Calculated properties

r²SCAN+rVV10 predicts that the band of the Hf-O stretch of O bonded to Hf and Zn (mixed with the motion of the slab's own bonds; one mode per cell) at the reacting site after the step Zn-O-H* + Hf(NMe2)4 → Zn-O-Hf(NMe2)3* + HNMe2 (earlier: ZnMe2 binds at O-H and loses Me as CH4, then H2O replaces the grafted group's Me with OH, releasing CH4) on α-cristobalite SiO2(101) surface with 4.9 single silanol groups per nm² (1.6 nm² cell) (remark: the product may have lower forms) has a mean length of the stretching bonds of 1.898 Å and a Cartesian force constant between the bond's two atoms (along the bond) of 26.8 eV/Å².
r2SCAN predicts that RuSi (Pm-3m) (in biaxial tension in (111), equal strains in the plane, free along its normal) has a lowest phonon frequency (over a small supercell's wavevectors without the translations, negative if imaginary, at 4% biaxial strain) of 3.12 THz.
r²SCAN+rVV10 predicts that a short-circuited TiN(111)/Al0.67Sc0.33N(0001)/TiN(111) capacitor with a wurtzite film and Ti-terminated electrodes (8 cation planes thick, ordered alloy with zigzag chains of the rarer cation, rock-salt TiN strained to fit the film, abrupt single-domain model, with Hf in place of all the outermost cations at its top interface, polarized toward the top interface) (remark: not checked against measurements; the electrode is strained by up to 5.6%) has a shift of the top interface's electron barrier from the stoichiometric interface's of -0.88 eV.
r²SCAN+rVV10 gives initially bare ZrN(100), after adsorbing 14.3 F per nm² (0.84 nm² cell) (remark: a rebuilt layer, which a real surface needn't reach; from a provisional projection; the slab may be too thin) a mean ICOHP of the intact back bonds to N before the modification (surface Zr bonded to 1 F of the added atoms) of -3.69 eV and a mean ICOHP of the intact back bonds to N after the modification (surface Zr bonded to 1 F of the added atoms) of -3.73 eV.
r²SCAN+rVV10 on rescaled rev-vdW-DF2 geometries gives H diffusing outward at the Ru(10-10) surface (the most weakly bound atom of an adsorbed layer of 10.1 H atoms/nm² (7 per cell), with the others left on the surface, from its most stable site 2.15 to 4.3 Å deep to that up to 2.15 Å deep) (remark: not checked against measurements; the saddle leads to a state with another adatom moved) an overall barrier (without zero-point energy) of 0.77 eV.
LAK on r²SCAN geometries predicts that an O atom (neighbours Ga at 1.84 Å (which has 4 O), Zn at 1.93 Å (4 O), Zn at 1.96 Å (4 O); 3.05 Å from the defect) at an O vacancy holding one H (charge +1; as H on metal; the missing O was bonded to 4 Zn; nearest metals Zn at 1.9 Å, Zn at 2.0 Å, Zn at 2.0 Å, Zn at 2.4 Å and Zn at 3.1 Å) in a-GaZnO (Ga:Zn = 1:5) (remark: such values missed their lab check; a learned potential made the glass) has a quadrupole coupling C_Q of ¹⁷O of 4.69 MHz and a field-gradient asymmetry η of 0.10.
r²SCAN+rVV10 gives ZrO2:(Sc,H) in the polar Pca2₁ phase, 6.25% cation-site Sc and 3.12% anion-site H (stress-free, one quasi-random Zr30Sc2O62H2 cell, uniform polarization reversal with the polar and spacer layers swapping roles) (remark: this method missed its lab check; another path to the same state is lower; real films switch at far lower fields) an intrinsic coercive field from the path's steepest slope (forward) of 16.9 MV/cm and an intrinsic coercive field from the path's steepest slope (backward) of 13.9 MV/cm.
r²SCAN ΔSCF on HSE06 geometries gives a Si atom (bonded to 1 O at 1.65 Å and 3 Si at 2.33 to 2.37 Å; bonded to the added O; 1.9 Å into the Si from the Si/SiO2 interface at the channel's upper face) at interstitial O (charge 0; 0.8 Å into the Si from the Si/SiO2 interface at the channel's upper face) in a stack of HfO2/SiO2/(001) Si heterostructure (remark: atoms' shifts narrowly missed their lab check; one small model of the interface; the frozen core made Si's shifts 12% too large in test molecules) a core-level Si 2p binding-energy shift (relative to the same atom without the defect) of 0.77 eV.
transition-state theory on r²SCAN+rVV10 predicts that a single Cl atom adsorbed on Ta(100) (remark: this method missed its lab check on barriers) has a rate per path of hopping in the easiest direction (25 °C) of 9.6e+08 s⁻¹, a rate per path of hopping in the easiest direction (100 °C) of 5.4e+09 s⁻¹, a rate per path of hopping in the easiest direction (250 °C) of 3.9e+10 s⁻¹ and a rate per path of hopping in the easiest direction (400 °C) of 1.2e+11 s⁻¹.
r²SCAN-D4//ωB97X-D3(BJ) predicts that gas-phase homolytic dissociation of ScCl3(py) into ScCl2(py) and an Cl atom (py: pyridine) (remark: not checked against measurements) has a bond dissociation energy at 0 K of 5.31 eV.
optB86b-vdW on r²SCAN geometries predicts that dissolved Ni in Hf (P63/mmc) (remark: the same calculation in r2SCAN missed its lab check on differences between solutes) has an equilibrium activation energy of diffusion by vacancies, from its most stable site of 2.90 eV.
r2SCAN predicts that the 11 O atoms (those within 4 Å of the defect) at an O vacancy (charge +2; the missing O was bonded to 1 In, 1 Ga and 1 Zn; nearest metals Ga at 2.2 Å, In at 2.5 Å, Zn at 2.6 Å, In at 3.1 Å and Ga at 3.5 Å) in amorphous In-Ga-Zn oxide (In:Ga:Zn = 3:2:1) (remark: not checked against measurements; a learned potential made the glass; without the cell's charged background, about 0.2 eV higher per unit of positive charge) has a mean initial-state O 1s binding-energy shift (relative to the same atoms without the defect) of 0.30 eV.
r²SCAN+rVV10 predicts that a C atom (in C6H14O3V; bonded to 3 H and C; one of 4 alike) of the adsorbed product of the step O-H* + VO(OiPr)3 → O-VO(OiPr)2* + iPrOH on hydroxylated α-Al2O3(0001) (15.3 bridging OH/nm²) (coverage 0.73 per nm²) (remark: the product may have lower forms) has a bond length C-H of 1.09 Å, a bond length C-C of 1.52 Å and a height above the adsorbate-free surface's top heavy atom of 4.9 Å.
r²SCAN + one-dimensional multiphonon theory with HSE06 coupling gives P on Si's site next to interstitial O in β-Si3N4 (P63/m) (net spin 0 μB at charge +1 and 1 μB at charge 0, in a metastable form at charge 0) (remark: the pair isn't bound at some charges; the carrier changes its orbital on the way; such values missed their lab check badly, and real capture can be far faster) a direct multiphonon capture cross-section at 300 K (hole capture at charge 0) of 1.8e-20 cm².
r2SCAN gives an O vacancy with added 2 H near the interface of SiO2 on the polar faces of 4H-SiC (model 3) (0.8 Å into the amorphous SiO2 from interface 1, the Si face, (0001), of 4H-SiC against SiO2) (remark: one site in one model; the carrier is trapped on other atoms nearby; not checked against measurements) a binding energy (positive if bound) relative to 2 free H atoms (charge -1 before and after) of 5.17 eV.
PBE0-D3(BJ)//ωB97X-D3(BJ) predicts that the gas-phase reaction AlF3 + CH3CH2OH → Al(CH3CH2O)F2 + HF has a reaction enthalpy at 298 K of 38.4 kJ/mol.
PBE0-D3(BJ) on r²SCAN+rVV10 geometries gives the reaction Si-CH3 + H2S → Si-SH + CH4 of one molecule with one Si-CH3 bond in porous organosilicate glass (SiCOH) with a CH3:Si ratio of 2:3 (Si27C18O45H54 model) (lowest found in a search over such bonds) (remark: the same calculation in r2SCAN+rVV10 missed its lab check on reaction energies; the glass is a bond-switching model) a reaction energy (from the free gas and the empty glass, with the by-product removed to the gas, negative if favourable) of -0.74 eV.
TASK predicts that a Ge vacancy with added 2 H near the interface of pseudomorphic Si0.5Ge0.5 on Si(001) (3.5 Å into the Si0.5Ge0.5 from interface 1) (remark: one site in one model; the same calculation in HSE06 missed its lab check) has a transition level above valence band of Si0.5Ge0.5 (0/-1) of 0.32 eV and a transition level above valence band of Si0.5Ge0.5 (-1/-2) of 0.71 eV.
TASK on r²SCAN geometries predicts that crystalline InAs (F-43m) containing 6.25 Ca_In impurities per hundred In sites (1.1×10²¹ cm⁻³) (periodic array of neutral dopants, at the undoped r2SCAN+rVV10 lattice, no spin-orbit coupling) (remark: the same calculation in HSE06 missed its lab check) has a computed change in the band gap (undoped host with as many holes in jellium) of 0.024 eV, a rise of the absorption edge (undoped host with as many holes in jellium) of 0.595 eV, an optical effective mass (undoped host with as many holes in jellium) of 0.490 m_e and a unscreened plasma energy (undoped host with as many holes in jellium) of 1.77 eV.
r²SCAN + harmonic transition-state theory predicts that one additional O atom incorporated in an amorphous Ta4N5 matrix (mean over cells, no tunneling) (remark: not checked against measurements; a most stable site has a host atom moved to another place, and a lower one may have been missed; a lower path may have been missed; for H in metallic glasses such barriers are mostly above the measured ones; a learned potential made the glass; may be off by several orders of magnitude) has a log10 of the diffusivity in m²/s (25 °C) of -65.9, a log10 of the diffusivity in m²/s (100 °C) of -54.0 and a log10 of the diffusivity in m²/s (400 °C) of -33.0.
r²SCAN on HSE06 geometries predicts that a Hg atom occupying a Sn lattice site (HgSn) in tetragonal rutile SnO2 (charge 0, spin 1, about D2h symmetry) has a net spin on all the Hg atoms of 0.44 electrons, a net spin on all the O atoms of 1.56 electrons and a net spin on all the Sn atoms of 0.00 electrons.
PBEsol ΔSCF on HSE06 geometries gives an Al atom (bonded to 4 O at 1.73 to 1.85 Å; 2.1 Å from the defect's centre; 5.1 Å into the amorphous Al2O3 from the interface) at an O vacancy (charge +2; 5.2 Å into the amorphous Al2O3 from the interface) in a stack of amorphous Al2O3 film on amorphous In3GaZn2O8 (remark: atoms' shifts narrowly missed their lab check; one small model of the interface; includes a wider rearrangement of the stack; the frozen core made Al's shifts 12% off in test molecules; not converged with the cell's size) a core-level Al 2p binding-energy shift (relative to the mean line inside the amorphous Al2O3 without the defect) of 0.60 eV and an initial-state part of the Al 2p shift (relative to the mean line inside the amorphous Al2O3 without the defect) of 0.50 eV.
r2SCAN gives a Si vacancy with added 3 H near the interface of HfO2 on Si(001) (3.1 Å into the Si from interface 1, the upper (001) face of Si against HfO2) (remark: one site in one model; shallow levels aren't counted) a stable charge with the Fermi level at the VBM of Si of 1 e and a stable charge with the Fermi level at the CBM of Si of -1 e.
r2SCAN gives a Zn atom (neighbours O at 1.94, 1.97 and 2.20 Å; H at 1.61 Å; nearest metal Zn at 2.76 Å; 1.61 Å from the defect) at interstitial H (charge -1; as H on metal; nearest metals Zn at 1.6 Å, In at 1.9 Å, Zn at 2.7 Å, Zn at 3.0 Å and Zn at 3.1 Å) in a-InZnO (In:Zn = 1:3) (remark: not checked against measurements; a learned potential made the glass; usually not the lowest form at this charge; without the cell's charged background, about 0.2 eV higher per unit of positive charge; with the core hole its sign may differ) an initial-state Zn 1s binding-energy shift (relative to its element's mean in the defect-free film) of 0.67 eV and an initial-state Zn 1s binding-energy shift (relative to the same atom without the defect) of 0.35 eV.
HSE06 predicts that an Al vacancy near the pseudomorphic Al0.25Ga0.75N/GaN(0001) interface (3.5 Å into the Al0.25Ga0.75N from interface 2, the N face, (000-1), of GaN against Al0.25Ga0.75N, at a site bonded to 4 N, Fermi level at the VBM of GaN, against fcc Al) (remark: one site in one model; a broken-symmetry spin state; a hybrid's energy for a metal is a doubtful reference; not checked against measurements) has a formation energy (charge +1) of 9.05 eV.
PBEsol gives charge-compensated Ga-doped tetragonal Hf0.25Zr0.75O2 (P42/nmc) with Ga on 12.5% of cation sites and vacancies on 3.12% of O sites (stress-free, one quasi-random Zr21Hf7Ga4O62 cell) (remark: not checked against measurements; the tetragonal cell is distorted, and is tetragonal only on average) a computed band gap (counting any defect levels) of 3.71 eV.
RPBE//rev-vdW-DF2 gives H atom transfer from adsorbed AlHCl2 to the Al-terminated NiAl(100) surface, leaving AlCl2* an activation barrier from the adsorbed reactant of 0.25 eV and an energy of the transition state relative to the gas-phase reactant of -1.54 eV.
r2SCAN gives an O atom (bonded to 1 Ga and 2 Zn; 3.86 Å from the defect) at an O vacancy (charge 0; the missing O was bonded to 3 Zn; nearest metals Zn at 1.6 Å, Zn at 1.7 Å, Zn at 2.1 Å, Zn at 3.0 Å and Zn at 3.0 Å) in amorphous oxide with a metal composition of In:Ga:Zn = 1:1:4 (remark: not checked against measurements; a learned potential made the glass; with the core hole its sign may differ) an initial-state O 1s binding-energy shift (relative to its element's mean in the defect-free film) of -0.31 eV and an initial-state O 1s binding-energy shift (relative to the same atom without the defect) of -0.03 eV.
HISS predicts that O_i near the a-HfO2/a-InGa3Zn2O8 interface (0.7 Å into the amorphous HfO2 from interface 1, bonded to 2 O at charge +2, bonded to 2 Hf + 2 Zn at charge -2) (remark: one site in one model; a metastable level in HSE06; includes a wider rearrangement of the stack; not converged with the cell's size; the same calculation in HSE06 missed its lab check) has a transition level above valence band of amorphous InGa3Zn2O8 (0/-1) of 2.90 eV.
r²SCAN ΔSCF on HSE06 geometries gives a Zn atom (bonded to 4 O at 1.83 to 2.08 Å; 4.0 Å from the defect's centre; 2.4 Å into the amorphous InGaZnO4 from the interface) at C on O's site with added H (charge +7; 4.6 Å into the amorphous InGaZnO4 from the interface) in a stack of amorphous Al2O3 film on amorphous InGaZnO4 (remark: atoms' shifts narrowly missed their lab check; one small model of the interface; includes a wider rearrangement of the stack; an unsure alignment; atoms move off their sites) a core-level Zn 2p binding-energy shift (relative to the same atom without the defect) of 1.10 eV.
LAK ΔSCF on r²SCAN geometries predicts that an O atom (neighbours Ga at 1.89 Å (which has 4 O), Zn at 1.93 Å (4 O), Zn at 1.96 Å (4 O); 2.8 Å from the defect) at an O vacancy holding one H (charge -1; as H on metal; the missing O was bonded to 1 Ga and 2 Zn; nearest metals Zn at 1.2 Å, Zn at 1.8 Å, Ga at 1.9 Å, Zn at 3.3 Å and Ga at 3.8 Å) in low-density amorphous structure of InGaZnO4 at 5.53 grams per cubic centimetre (remark: not checked against measurements; a learned potential made the glass; it may ionize in a larger cell; metals trap two of the electrons, and in HSE06 such forms are almost never as stable as charge +1; without the cell's charged background, about 0.2 eV higher per unit of positive charge) has a core-level O 1s binding-energy shift (relative to its element's mean in the defect-free film) of -0.32 eV.
r2SCAN gives a Ga atom (bonded to 4 O; 3.25 Å from the defect) at an O vacancy (charge +2; the missing O was bonded to 1 In and 2 Ga; nearest metals Ga at 2.0 Å, Ga at 2.1 Å, In at 2.2 Å, Ga at 3.3 Å and Ga at 3.5 Å) in a-InGaO (In:Ga = 1:2) (remark: such values missed their lab check; a learned potential made the glass) a quadrupole coupling C_Q of ⁷¹Ga of 16.0 MHz and a field-gradient asymmetry η of 0.27.